- the gas-phase protolysis Ta(CH3)3Cl2 + N2H4 → Ta(NH2NH)(CH3)2Cl2 + CH4: r2SCAN-D4//ωB97X-D3(BJ) (remark: the same calculation in ωB97M-V missed its lab check on activation energies) ΔH‡ (298 K, singlet path, vs. separated reactants) 7.7 kJ mol⁻¹
- amorphous Ge₂As₃Se₅ with one added Rh atom, charge state 0, averaged over the lowest-energy site in each cell: HSE06 on r2SCAN geometries (remark: not checked against measurements; a learned potential made the glass; charge or spin leaves the guest in some cells; the guest binds to a flaw of the glass in some cells; the glass settled further in some cells) solution energy relative to an isolated Rh atom -4.74 eV
- monoclinic ZrO2 (P21/c), Au on Zr's site, charge -1, atom: O with 3 Zr at 2.05 to 2.18 Å, 3.0 Å from the defect: DFT (r2SCAN) ground-state partial charge on oxygen from Bader analysis -1.30 e, Bader charge difference Δq of O (defective minus pristine crystal) 0.06 e
- c-Si, substitutional S dopant adjacent to a substitutional Sb dopant, charge 0, spin 1/2, about C3v symmetry, nucleus: S with 3 Si at 2.31 Å, part of the defect, 2.31 Å from the atom with the most spin: hybrid DFT (HSE06) (remark: the cell is far too small for this state; the isotropic part lacks core polarization) ³³S HFC tensor principal component (smallest in magnitude) 136 MHz, sulfur-33 hyperfine interaction principal value of second-largest magnitude 136 MHz, largest-magnitude principal value of the ³³S hyperfine tensor 144 MHz
- Hf1 O4 Zr1 (Pc), Mg substituting for Hf adjacent to Sr substituting for Hf, polar orthorhombic phase, Hf and Zr in alternate (001) planes, charge 0, atom: Sr with 8 O at 2.37 to 3.01 Å, part of the defect: r2SCAN ΔSCF (remark: such values missed their lab check, which had only other elements) ΔE_B(Sr 3d) relative to Sr_Hf (q = -2) 1.90 eV, Sr 3d BE shift due to initial-state effects, relative to the Sr-on-Hf defect at q = -2 1.86 eV, Sr 3d XPS shift due to final-state effects (referenced to strontium substituting for hafnium in the -2 charge state) 0.04 eV
- amorphous Ga-Zn-O with Ga:Zn = 2:1, O atom (bonded to 2 Ga and 1 Zn; 3.26 Å from the defect) at interstitial H (charge -1; as H on metal; nearest metals Ga at 1.7 Å, Ga at 1.8 Å, Zn at 2.7 Å, Zn at 3.0 Å and Ga at 3.1 Å): LAK on r2SCAN geometries (remark: such values missed their lab check; a learned potential made the glass; usually not the lowest form at this charge) nuclear quadrupole coupling constant C_Q of ¹⁷O 5.68 MHz
- a-InGaZnO₄ (low density, 5.53 g/cc), O atom (neighbours Ga at 1.77 Å (which has 3 O), In at 2.18 Å (5 O), In at 2.21 Å (5 O); 2.66 Å from the defect) at an O vacancy (charge +2; the missing O was bonded to 1 In, 1 Ga and 2 Zn; nearest metals Ga at 2.4 Å, In at 2.5 Å, Zn at 2.5 Å, Zn at 2.8 Å and Ga at 3.2 Å), 1 eV smearing, energy calibration from the experimental ZnO peak position: LAK with a full core hole on r2SCAN geometries (remark: such values missed their lab check; a learned potential made the glass) oxygen K-edge XAS onset (0.25 Mb cross-section threshold) 530.83 eV, E_centroid (O K-edge XAS, 528–548 eV) 538.21 eV, O K-edge NEXAFS peak position (1st of 4) 532.2 eV, position of the 2nd of 4 oxygen K-edge absorption peaks 538.1 eV, photon energy at the 3rd of 4 O K-edge absorption maxima 540.7 eV, 4th peak energy in O K-XANES (of 4 peaks) 545.5 eV
- HCl-covered hexagonal La₂O₃(0001) (11.6 HCl per nm², starting from the bare surface), reaction HCl(g) → HCl(surface, split or whole), 1.20 nm² supercell: r2SCAN+rVV10 (remark: not checked against measurements; a rebuilt layer, which a real surface needn't reach) average reaction energy from zero to this coverage -2.06 eV, average reaction energy from 7.5 per nm² to this coverage -1.71 eV